DFT results

Formula & Symmetry & Case & Functional & Remark & Result \\
\hline
nickel disilicide (310) & Fm$\bar{3}$m & - & r2SCAN+rVV10//rev-vdW-DF2 & not checked against measurements & specific surface energy 1.7 J m⁻² \\
a free-standing (111) film of 5 cation layers cut from polar orthorhombic (Pca21) Hf0.5Zr0.5O2 & - & polar axis c, Hf and Zr in alternate planes, with 1 H2O taken up on each face and 1 × (H⁺ taken off on the positive face and H⁺ added on the negative face) per 45 Å² cell & one-shot HSE06 on r2SCAN+rVV10 orbitals and geometries & not checked against measurements & specific surface energy (mean of both faces, relative to the crystal and free H2O at 0 K) 0.7 J m⁻²; energy with respect to the bulk monoclinic (P21/c) phase and isolated H$_{2}$O at 0 K 276.0 meV per cation; energy of the parent bulk crystal relative to the bulk monoclinic (P21/c) phase 66.1 meV per cation; total adsorption energy E$_{ads}$ of H$_{2}$O per cell, referenced to the clean film (negative = exothermic) -3.142 eV \\
free-standing (010) slab of polar orthorhombic (Pca21) ZrO$_{2}$ with 4 cation layers & - & c as the polar axis, lateral cell dimensions optimized, areas of the unrelaxed slab, no adsorbates & LDA on r2SCAN+rVV10 geometries & not checked against measurements & specific surface energy (mean of both faces) 1.9 J m⁻²; energy above the bulk monoclinic (P21/c) polymorph 834.4 meV per cation; energy of the parent bulk crystal relative to the bulk monoclinic (P21/c) phase 40.1 meV per cation; magnitude of the vacuum-level step across the film 0.00 eV \\
freestanding AlN thin film with (0001) orientation and 2 cation layers derived from the wurtzite structure (P63mc) & - & (2×2) surface cell of 33 Å², F⁻ added to the positive face and H⁺ to the negative face, 3 of each & PBEsol on r2SCAN+rVV10 geometries & not checked against measurements & specific surface energy (mean of both faces, relative to the crystal and free HF at 0 K) -0.1 J m⁻²; ΔE vs. bulk WZ (P63mc) + free HF at 0 K -36.2 meV per cation \\
titanium disilicide (111) & Fddd & outer planes as cut: Si/Si/Si/Si at depths of 0.0/0.9/1.2/2.2 Å, axes: 4.8 × 8.3 × 8.5 Å & optB88-vdW//rev-vdW-DF2 & not checked against measurements; in this method the crystal is unstable against its neighbouring phases & specific surface energy (at mid-range chemical potentials) 1.9 J m⁻² \\
a free-standing (001) film of 6 cation layers cut from θ (C2/m) Al2O3 & - & indexed on a 11.8 × 2.9 × 5.6 Å cell, 2×1 cell, with 1 × (O replaced by 2 F) on each face per 34 Å² cell & one-shot HSE06 on r2SCAN+rVV10 orbitals and geometries & not checked against measurements & specific surface energy (mean of both faces, relative to the crystal and free HF and H2O at 0 K) 0.8 J m⁻²; energy relative to the bulk α (corundum, R-3c) phase and free HF and H2O at 0 K 188.0 meV per cation; energy of the crystal that it was cut from relative to the bulk α (corundum, R-3c) phase 45.1 meV per cation; formation energy of the F-substituted slab from the clean slab and HF with loss of H$_{2}$O, per O replaced by 2 F (negative if favourable) -3.302 eV; IP − IP_bare (each from the bulk valence band edge and averaged over both faces) 0.43 eV \\
NiAl & Pm-3m & (4 4 -1) surface, unreconstructed, vicinal to (110), lowest-energy edge termination in PBEsol at midway chemical potentials, whose least coordinated atom is Al with 7 neighbours, with 0.5 more Al atoms per period than the crystal and its terraces would have & r2SCAN+rVV10 on rescaled PBEsol geometries & not checked against measurements & specific surface energy (chemical potentials midway between the pure elements' limits) 2.1 J m⁻² \\
freestanding (110)-oriented cubic fluorite CeO$_{2}$ (Fm-3m) film 8 cation layers thick & - & 42 Å² surface cell, 6 H$_{2}$O added to each of the top and bottom faces & one-shot HSE06 on r2SCAN+rVV10 orbitals and geometries & the same calculation in r2SCAN+rVV10 missed its lab check & specific surface energy (mean of both faces, relative to the crystal and free H2O at 0 K) -0.5 J m⁻²; ΔE$_{ads}$ per H$_{2}$O vs. the bare slab (exothermic if negative) -0.735 eV \\
zirconium disilicide (011) & Cmcm & outer planes as cut: Si/Si/Zr/Si2 at depths of 0.0/0.4/0.6/1.1 Å, axes: 3.7 × 14.8 × 3.7 Å & RPBE//rev-vdW-DF2 & not checked against measurements; the surface reconstructs far from this termination & specific surface energy (at mid-range chemical potentials) 1.4 J m⁻² \\
tantalum trialuminide (103) & I4/mmm & outer planes as cut: Al/Al/Ta/Al at depths of 0.0/0.6/1.1/1.7 Å, axes: 3.8 × 3.8 × 8.6 Å & r2SCAN+rVV10//rev-vdW-DF2 & not checked against measurements & specific surface energy (at mid-range chemical potentials) 2.4 J m⁻² \\
a free-standing (101) film of 6 cation layers cut from rutile (P42/mnm) TiO2 & - & 2×1 cell, with 2 × (O added as a peroxide) on each face per 50 Å² cell & one-shot HSE06 on r2SCAN+rVV10 orbitals and geometries & not checked against measurements & specific surface energy (mean of both faces, relative to the crystal and free O2 at 0 K) 1.5 J m⁻²; chemisorption energy per O from O$_{2}$ as a peroxo species on the bare film (negative when favoured) 0.544 eV; IP − IP_bare (each from the bulk valence band edge and averaged over both faces) 0.48 eV \\
a free-standing (010) film of 6 cation layers cut from polar orthorhombic (Pca21) HfO2 & - & polar axis c, with 2 H2O taken up on each face per 26 Å² cell & LDA on r2SCAN+rVV10 geometries & the same calculation in r2SCAN+rVV10 missed its lab check & specific surface energy (mean of both faces, relative to the crystal and free H2O at 0 K) -0.5 J m⁻²; ΔE$_{ads}$ per H$_{2}$O vs. the bare slab (exothermic if negative) -2.158 eV \\
freestanding ZnO thin film with (11$\bar{2}$0) orientation and 10 cation layers derived from the wurtzite structure (P63mc) & - & after in-plane lattice relaxation, areas referred to the as-cut slab, bare surfaces & r2SCAN+rVV10 & not checked against measurements & specific surface energy (mean of both faces) 1.3 J m⁻²; E − E$_{bulk}$(wurtzite, P63mc) 244.6 meV per cation; magnitude of the vacuum-level step across the film 0.00 eV \\
rhodium metal & Fm$\bar{3}$m & crystal surface cut parallel to the (7 $\bar{1}$ 1) plane, non-reconstructed, misoriented from the (100) plane & r2SCAN+rVV10 on rescaled PBEsol geometries & not checked against measurements & specific surface energy 3.1 J m⁻² \\
freestanding GaN thin film with (10$\bar{1}$0) orientation and 7 cation layers derived from the wurtzite structure (P63mc) & - & nothing adsorbed on either face & r2SCAN+rVV10 & not checked against measurements & specific surface energy (mean of both faces) 2.1 J m⁻²; E − E$_{bulk}$(wurtzite, P63mc) 308.8 meV per cation; magnitude of the vacuum-level step across the film 0.00 eV \\
NbAl3 & I4/mmm & (001) surface, outer planes as cut: Al2/AlNb/Al2/AlNb at depths of 0.0/2.2/4.3/6.5 Å, axes: 3.8 × 3.8 × 8.6 Å & r2SCAN+rVV10//rev-vdW-DF2 & not checked against measurements & specific surface energy (at mid-range chemical potentials) 2.2 J m⁻² \\